non-crystalline In-Ga oxide of metal composition In:Ga = 3:1, O atom (bonded to 3 In and 1 Ga; 2.70 Å from the defect) at an O vacancy holding one H (charge -1; as H on metal; the missing O was bonded to 4 In; nearest metals Ga at 1.6 Å, In at 2.2 Å, In at 2.3 Å, In at 2.6 Å and In at 3.7 Å)
functional: r²SCAN
remark: not checked against measurements; a learned potential made the glass; it may ionize in a larger cell; metals trap two of the electrons, and in HSE06 such forms are almost never as stable as charge +1; without the cell's charged background, about 0.2 eV higher per unit of positive charge; with the core hole its sign may differ
initial-state oxygen 1s core-electron binding energy minus its mean value in the film without defects: 0.12 eV
ΔEB(O 1s, initial state) with respect to the same site in the defect-free cell: 0.00 eV

a-InGaZnO4, O atom (bonded to 2 In and 2 Zn; 2.75 Å from the defect) at interstitial H (charge +1; as a hydroxyl; nearest metals Zn at 2.3 Å, In at 2.5 Å, In at 2.6 Å, Ga at 2.8 Å and Zn at 3.0 Å)
functional: r²SCAN
remark: not checked against measurements; a learned potential made the glass; without the cell's charged background, about 0.2 eV higher per unit of positive charge; with the core hole its sign may differ
initial-state oxygen 1s core-electron binding energy minus its mean value in the film without defects: -0.06 eV
ΔEB(O 1s, initial state) with respect to the same site in the defect-free cell: 0.40 eV

amorphous In-Ga-Zn oxide (In:Ga:Zn = 5:1:3), O atom (bonded to 4 In; 3.97 Å from the defect) at an O vacancy (charge +2; the missing O was bonded to 4 In; nearest metals In at 2.1 Å, In at 2.4 Å, In at 2.5 Å, In at 2.6 Å and Zn at 3.7 Å)
functional: r²SCAN
remark: not checked against measurements; a learned potential made the glass; without the cell's charged background, about 0.2 eV higher per unit of positive charge; with the core hole its sign may differ
initial-state oxygen 1s core-electron binding energy minus its mean value in the film without defects: 0.24 eV
ΔEB(O 1s, initial state) with respect to the same site in the defect-free cell: -0.27 eV

non-crystalline In–Ga–Zn oxide with [In]:[Ga]:[Zn] = 3:1:1, O atom (bonded to 3 In; 3.45 Å from the defect) at an O vacancy (charge +2; the missing O was bonded to 3 In and 1 Ga; nearest metals Ga at 2.1 Å, In at 2.5 Å, In at 2.5 Å, In at 2.7 Å and In at 3.3 Å)
functional: r²SCAN
remark: not checked against measurements; a learned potential made the glass; without the cell's charged background, about 0.2 eV higher per unit of positive charge; with the core hole its sign may differ
initial-state oxygen 1s core-electron binding energy minus its mean value in the film without defects: -0.33 eV
ΔEB(O 1s, initial state) with respect to the same site in the defect-free cell: 0.11 eV